formula; symmetry; functional; remark; result
Ga2ZnTe3Se; P1, no. 1; r²SCAN+rVV10 and r²SCAN; signs depend on the cell's orientation; "piezoelectric stress coefficient (e31) -0.01 C/m²; piezoelectric stress coefficient (e32) 0.03 C/m²; piezoelectric stress coefficient (e33) -0.03 C/m²; piezoelectric stress coefficient (e34) 0.02 C/m²; piezoelectric stress coefficient (e35) 0.01 C/m²; piezoelectric stress coefficient (e36) -0.06 C/m²"
CuCoTeO6; Pc; r²SCAN+U and HSE06; signs depend on the cell's orientation; "piezoelectric stress coefficient (e11) -0.02 C/m²; piezoelectric stress coefficient (e12) 0.22 C/m²; piezoelectric stress coefficient (e13) 0.05 C/m²; piezoelectric stress coefficient (e15) 0.14 C/m²; piezoelectric stress coefficient (e24) 0.19 C/m²; piezoelectric stress coefficient (e26) 0.05 C/m²"